Computed values

Task: estimate the HSE06 result for a Ni_La center in hexagonal lanthanum oxide (net spin 1 μB at charge -2 and 0 μB at charge -3) (remark: it has rearranged away from the named sites).
Answer: mass-weighted lattice relaxation ΔQ between the -2 and -3 charge states 5.40 amu^½ Å and peak atomic displacement for the -2/-3 charge-state pair 0.52 Å

Q: What does HISS give for S on O's site next to interstitial H in monoclinic HfO2 (space group P21/c) (on the O site with 3 Hf neighbours at a mean 2.08 Å, net spin 1 μB at charge 0 and 0 μB at charge -1) (remark: one charge is never the lowest (negative U))?
A: The mass-weighted lattice relaxation ΔQ between the 0 and -1 charge states is 4.34 amu^½ Å and the peak atomic displacement for the 0/-1 charge-state pair is 0.57 Å.

Q: What does DD-r2SCAN give for an Au_Zr center in monoclinic zirconia (space group P2_1/c) (net spin 1 μB at charge +2 and 0 μB at charge +1, in a metastable form at charge +1)?
A: The mass-weighted lattice relaxation ΔQ between the +2 and +1 charge states is 2.47 amu^½ Å and the peak atomic displacement for the +2/+1 charge-state pair is 0.14 Å.

Task: estimate the HISS result for Ti on Ga's site next to a vacancy of O in beta-Ga2O3 (space group C2/m) (on the Ga site with 6 O neighbours at a mean 2.00 Å and the O site with 4 Ga neighbours at a mean 2.01 Å, net spin 1 μB at charge +2 and 0 μB at charge +1, in a metastable form at charge +1) (remark: one charge is never the lowest (negative U); it has rearranged away from the named sites; the pair isn't bound at some charges).
Answer: mass-weighted lattice relaxation ΔQ between the +2 and +1 charge states 12.10 amu^½ Å and peak atomic displacement for the +2/+1 charge-state pair 1.34 Å

Q: What does HSE06 give for Fe on Hf's site in HfZrO4 (space group Pc) (net spin 5 μB at charge -1 and 4 μB at charge -2)?
A: The mass-weighted lattice relaxation ΔQ between the -1 and -2 charge states is 1.64 amu^½ Å and the peak atomic displacement for the -1/-2 charge-state pair is 0.17 Å.

Q: What does DD-r2SCAN give for a Cu_Si center in 3C-silicon carbide (space group F-43m) (net spin 2 μB at charge +1 and 3 μB at charge 0) (remark: the spin is unsure)?
A: The mass-weighted lattice relaxation ΔQ between the +1 and 0 charge states is 0.57 amu^½ Å and the peak atomic displacement for the +1/0 charge-state pair is 0.03 Å.

Q: What does HSE06 give for a Fe_i center in zinc-blende gallium arsenide (net spin 4 μB at charge +2 and 3 μB at charge +1, in a metastable form at charge +1)?
A: The mass-weighted lattice relaxation ΔQ between the +2 and +1 charge states is 2.09 amu^½ Å and the peak atomic displacement for the +2/+1 charge-state pair is 0.12 Å.

Task: estimate the DD-r2SCAN result for the Ni_i–N_Si center in diamond cubic silicon (net spin 0 μB at charge +1 and 1 μB at charge 0, in a metastable form at charge 0).
Answer: mass-weighted lattice relaxation ΔQ between the +1 and 0 charge states 2.91 amu^½ Å and peak atomic displacement for the +1/0 charge-state pair 0.29 Å

Task: estimate the r2SCAN result for Re on Cd's site in zinc-blende CdTe (space group F-43m) (net spin 1 μB at charge +2 and 0 μB at charge +1).
Answer: mass-weighted lattice relaxation ΔQ between the +2 and +1 charge states 2.65 amu^½ Å and peak atomic displacement for the +2/+1 charge-state pair 0.09 Å

Q: What does HSE06+D3(BJ) give for an O vacancy near the interface of amorphous SiO2 on monolayer MoS2 (4.1 Å into the amorphous SiO2 from interface 1, at a site bonded to 2 Si) (remark: one site in one model; a metastable level; includes a wider rearrangement of the stack; this method missed its lab check; includes rebonding)?
A: The 1D configuration coordinate offset ΔQ, charge states +2/+1 is 11.9 amu^½ Å.

Q: What does HISS give for a Pt_Al center in α-alumina (space group R-3c) (net spin 1 μB at charge +2 and 0 μB at charge +1)?
A: The mass-weighted lattice relaxation ΔQ between the +2 and +1 charge states is 1.27 amu^½ Å and the peak atomic displacement for the +2/+1 charge-state pair is 0.16 Å.

Q: What does DD-r2SCAN give for the Si_N–Mg_Si center in β-silicon nitride (on the N site with 3 Si neighbours at a mean 1.73 Å, net spin 1 μB at charge 0 and 0 μB at charge -1, in a metastable form at charge -1)?
A: The mass-weighted lattice relaxation ΔQ between the 0 and -1 charge states is 1.74 amu^½ Å and the peak atomic displacement for the 0/-1 charge-state pair is 0.26 Å.